DFT results

When ordered CdSe0.5Te0.5 [P-6m2] (under 4.5 GPa) is calculated with PET-MAD-S 1.6 (machine-learned potential), the cell volume per atom is 24 Å3/atom.
We ran LDA on ordered Cd0.375Zn0.625S [P3m1] and found that its computed Eg is 1.0 eV.
We ran PBEsol on V13Cu3 [P4/mmm] and found that its cell volume per atom is 13 Å3/atom.
We ran MACE-MPA-0 (machine-learned potential) on B5Al3N8 [P3m1] and found that its ΔHf is -0.9 eV atom⁻¹.
We ran PBEsol on Ru4PdNi3Si4 [Pm] (uniaxially strained by +1% along [010], zero transverse strain) and found that its density of electronic states g(E) within roughly 0.4 eV on either side of the Fermi level is 0.726 states/eV per atom, its strain energy per atom is 1.378 meV per atom and its uniaxial stress (+ tensile, − compressive) is 3.812 GPa.
When ZrW3TiC5 [R3m] is calculated with PBEsol, the unit-cell edge length a is 3.114 Å, the unit-cell parameter c is 37.99 Å, the mass per unit volume is 11.72 g cm⁻³, the mean nearest-neighbor separation is 2.177 Å, the shortest Zr nearest-neighbour distance is 2.271 Å and the longest Zr–neighbour distance in the first coordination sphere is 2.308 Å.
When CuCrHfSe4 [P2/m] (+2% uniaxial strain along [001]) is calculated with PET-OMat-S (machine-learned potential), the cell volume per atom is 21 Å3/atom.
When Li2TaSbO6 [R-3] is calculated with HSE06@PBE, the computed Eg is 4.8 eV.